Computed values

r2SCAN meta-GGA gives the recoil ejection of AlF from the surface of α-Al2O3(0001) (initially bare) modified by replacing O with 2 F, 5.1 nm⁻² (AlF kicked as a whole normal to and out of the surface, 2 Al-O and 2 Al-F bonds to the surface, Al lying 1.15 Å below the top atom, 1.37 nm² lateral cell, 0 K) a mean Bader charge on the bonded O neighbors before the kick of -1.65 e.